Simulation summary

We ran r2SCAN on NaTl-type lithium aluminide and found that its lowest Γ-point phonon frequency excluding acoustic modes (imaginary reported as negative) is 274.3 cm⁻¹. We ran SevenNet-0 (machine-learned potential) on rhombohedral KAsCO [R3m] and found that its lowest Γ-point phonon frequency excluding acoustic modes (imaginary reported as negative) is -27.36 cm⁻¹. When Y3Pt4 [R-3] is calculated with PET-OMat-S (machine-learned potential), the lowest Γ-point phonon frequency excluding acoustic modes (imaginary reported as negative) is 41.32 cm⁻¹. When trigonal Fe₃CoPt₂ [P3m1] is calculated with PET-OMat-S (machine-learned potential), the lowest Γ-point phonon frequency excluding acoustic modes (imaginary reported as negative) is -56.44 cm⁻¹. We ran LDA on orthorhombic Ge₂NI [Pmn2₁] and found that its lowest Γ-point phonon frequency excluding acoustic modes (imaginary reported as negative) is 56.07 cm⁻¹. When trigonal WMoS₂Se₂ [P3m1] (+2.4% biaxial strain parallel to (0001)) is calculated with PBE+D3(BJ), the lowest Γ-point phonon frequency excluding acoustic modes (imaginary reported as negative) is 28.25 cm⁻¹. We ran EAM (force field) on tetragonal Ni₂CoPd [P4/mmm] and found that its lowest Γ-point phonon frequency excluding acoustic modes (imaginary reported as negative) is 110.3 cm⁻¹. When SnZnO2 [P21/m] is calculated with PBE+D3(BJ), the lowest Γ-point phonon frequency excluding acoustic modes (imaginary reported as negative) is 64.58 cm⁻¹.